First-principles data

Compound	Space group	Theory	Remark	Result
Ti2AlN(0001) (P63/mmc) on top of YB12(111) (Fm-3m)	-	r2SCAN+rVV10	-	interface separation energy 8.72 J m-2; shortest nearest-neighbor distance across the interface 2.36 angstrom; V_CPD -1.26 eV
LiNbO2(0001) (P63/mmc) on ZnGa2O4(111) (Fd-3m)	-	r2SCAN+rVV10 with HSE06 band edges	-	VBM of the film relative to the substrate 3.04 eV; CBM of the film relative to the substrate 0.981 eV
Au(111) (Fm-3m) on CuAlO2(11-20) (P63/mmc), coincidence cell 2	-	r2SCAN+rVV10 with HSE06 band edges	this method failed a lab check: a barrier's change between two metals on one substrate	electron Schottky barrier 2.50 eV; hole Schottky barrier 1.01 eV
YNiSb(100) (F-43m) on top of ThCl4(001) (I41/amd)	-	r2SCAN+rVV10	-	interface separation energy 0.858 J m-2; shortest nearest-neighbor distance across the interface 2.21 angstrom; interface dipole -0.246 eV
YH2(110) (Fm-3m) on top of NaYS2(10-14) (R-3m)	-	r2SCAN+rVV10	-	shortest nearest-neighbor distance across the interface 2.33 angstrom; interface dipole -1.06 eV
Nb contact to Ge(111)	-	r2SCAN with HSE06 band edges	-	electron Schottky barrier 0.599 eV; hole Schottky barrier 0.0538 eV
Ba2ZnN2(110) (I4/mmm) on top of CuInSe2(101) (I-42d)	-	r2SCAN+rVV10	-	interface separation energy 1.20 J m-2; shortest nearest-neighbor distance across the interface 2.16 angstrom; interface dipole -2.57 eV
MgZnO (12.5% Mg)/Mg0.25Cd0.25Zn0.5O, pseudomorphic on Mg0.125Zn0.875O(0001)	-	HSE06 with spin–orbit coupling	this method failed a lab check: barrier for holes	VBM of the first layer relative to the second layer 0.0545 eV
SrCaAl4	Imm2	r2SCAN	-	E_form -0.3 eV per atom
Sn on SiGe(110)	-	r2SCAN	-	energy per unit interface area 0.559 J m-2
WC-terminated ζ-Fe2N-structured W2C(110)–Ca(001) interface	-	r2SCAN+rVV10	-	work of interfacial separation per unit area 2.67 J m-2; adhesion work (no more than twice the surface energy of the metal) 1.10 J m-2; wetting angle 0 °; vertical distance across the interface 1.53 angstrom
NaBiO3(0001) (R-3) on Si(110) (Fd-3m)	-	r2SCAN+rVV10 with HSE06 band edges	-	VBM of the film relative to the substrate -2.61 eV; CBM of the film relative to the substrate -1.09 eV
Pt(100) (Fm-3m) on top of PtO2(110) (Pnnm)	-	r2SCAN+rVV10	this method failed a lab check: work of separation	interface separation energy 2.61 J m-2
Sr4As2O(001) (I4/mmm) on MgCO3(10-14) (R-3c)	-	r2SCAN+rVV10 with HSE06 band edges	-	VBM of the film relative to the substrate 4.58 eV; CBM of the film relative to the substrate -0.827 eV
Pd(100) (Fm-3m) on top of SnSe(010) (Cmcm)	-	r2SCAN+rVV10	this method failed a lab check: work of separation	interface separation energy 1.90 J m-2
arsenene on MgAl2Se4	-	r2SCAN+rVV10	-	interlayer binding energy 11.0 meV/Å^2; d_interlayer 3.89 angstrom; interface dipole 0.0660 eV
Pt(110) (Fm-3m) on top of ZrGe(001) (Pnma)	-	r2SCAN+rVV10	-	interface separation energy 4.22 J m-2; shortest nearest-neighbor distance across the interface 2.34 angstrom; V_CPD 1.55 eV
ZrN(100) (Fm-3m) on Rb2PtCl6(100) (Fm-3m)	-	r2SCAN+rVV10 with HSE06 band edges	this method failed a lab check: a barrier's change between two metals on one substrate	electron Schottky barrier 0.944 eV; hole Schottky barrier 2.07 eV
TmN(100) (Fm-3m) on top of TiO2(100) (P42/mnm)	-	r2SCAN+rVV10	-	interface separation energy 0.733 J m-2; shortest nearest-neighbor distance across the interface 2.30 angstrom; interface dipole -1.57 eV
Ti3Al(0001) (P63/mmc) on top of TiSi2(010) (Fddd)	-	r2SCAN+rVV10	-	interface separation energy 4.07 J m-2; shortest nearest-neighbor distance across the interface 2.49 angstrom; V_CPD 0.0442 eV
Pnma Ca2SiO4(010) on P-6c2 BaTiSi3O9(11-20)	-	r2SCAN+rVV10 with HSE06 band edges	-	VBM of the film relative to the substrate 0.662 eV; CBM of the film relative to the substrate 1.52 eV
La(0001) (P63/mmc) on top of InGaSb2(100) (P-4m2) [zincblende (110)]	-	r2SCAN+rVV10	-	shortest nearest-neighbor distance across the interface 2.91 angstrom; interface dipole -0.904 eV
MoSi2(101) (I4/mmm) on top of V2O5(001) (P21/m)	-	r2SCAN+rVV10	this method failed a lab check: work of separation	interface separation energy 1.87 J m-2
Mo2C(101) (Pbcn) on top of IrO2(100) (P42/mnm)	-	r2SCAN+rVV10	-	interface separation energy 3.99 J m-2; shortest nearest-neighbor distance across the interface 1.90 angstrom; V_CPD -1.90 eV
Hf3AlC(010) surface	Cmcm, No. 63	r2SCAN	-	work function φ 3.9 eV
Cd3Te2S	P3m1, No. 156	HSE06	-	calculated band gap 1.0 eV
P63mc CdSe(11-20) on Pnma Ca2SiO4(100)	-	r2SCAN+rVV10	-	interface separation energy 0.554 J m-2; shortest nearest-neighbor distance across the interface 2.28 angstrom; interface dipole 2.43 eV
P4/nmm SrHCl(001) on P63/mmc WSe2(0001)	-	r2SCAN+rVV10 with HSE06 band edges	-	VBM of the film relative to the substrate -1.85 eV; CBM of the film relative to the substrate 1.77 eV
Cmc21 Ca3Ti2O7(100) on Cmcm Ta3N5(110), fit 2	-	r2SCAN+rVV10	-	interface separation energy 1.38 J m-2; shortest nearest-neighbor distance across the interface 1.99 angstrom; interface dipole -3.10 eV
R-3m Ba2NF(10-14) on Fm-3m BaS(100)	-	r2SCAN+rVV10 with HSE06 band edges	-	VBM of the film relative to the substrate 1.47 eV; CBM of the film relative to the substrate 0.243 eV
P212121 Rb2S5(001) on C2/m HgCdO2(100)	-	r2SCAN+rVV10 with HSE06 band edges	-	VBM of the film relative to the substrate 0.529 eV; CBM of the film relative to the substrate 1.44 eV
PtGe(001) (Pnma) on top of Cu2ZnSiTe4(001) (I-42m)	-	r2SCAN+rVV10	-	shortest nearest-neighbor distance across the interface 2.45 angstrom; interface dipole 0.591 eV